Calculated properties

Within PBEsol+DMFT, La2CrNiO6 (space group R-3, No. 148) is found to have a largest local d moment surviving at long times in the paramagnet of 1.954 Bohr magnetons and a largest instantaneous d-shell magnetic moment of 2.278 Bohr magnetons.
Nb5AlC2 (space group P-6m2, No. 187) was studied in PET-OMAD-S (machine-learned potential), where its mean atomic volume equals 14.7 A^3/atom.
BaCaSe2O6 (space group R-3, No. 148) was studied in r2SCAN (remark: without LO-TO splitting), where its highest Γ-point phonon frequency equals 797 cm^-1.
Within EV93, NaLa2C3O9F (space group P-6m2) is found to have an average ε∞ of 3.070, a static refractive index n(0) averaged over directions of 1.752 and an optical birefringence (extraordinary minus ordinary) of -0.202.
Within r2SCAN, KNaCs2Se2 (space group P4mm, No. 99) is found to have an effective mass of electrons of 0.37 m_e.
Sr2MnTeO6 (space group I4/m, No. 87) was studied in r2SCAN (remark: not the ground state), where its effective mass of electrons equals 0.41 m_e.
Co4Rh (space group I4/m, No. 87) (+2% biaxial strain parallel to (001)) was studied in WC, where its density of states within about 0.2 eV of the Fermi energy equals 1.279 states/eV per atom, its near-EF spin polarization equals -65.17 % and its max. atomic spin moment ms equals 1.803 Bohr magnetons.
Within PBEsol, La2Ta3NbRu6 (space group I4mm, No. 107) is found to have a transverse sound velocity vt of the polycrystalline aggregate of 2.278 km/s and a Debye temperature (elastic) of 292.4 K.
LiAgGa2Se4 (space group I-4, No. 82) was studied in HSE06, where its heat of formation equals -0.81 eV atom⁻¹.
Within r2SCAN, CsYIn2I6 (space group R3, No. 146) (remark: doubtful) is found to have an effective mass of electrons of 2.36 m_e.
Within r2SCAN, Zr3HfCN3 (space group Amm2) is found to have a heat of formation of -1.76 eV atom⁻¹.
Within PBEsol, Ti2MoZn3 (space group P4/mmm, No. 123) is found to have a calculated energy band gap of 0.00 eV.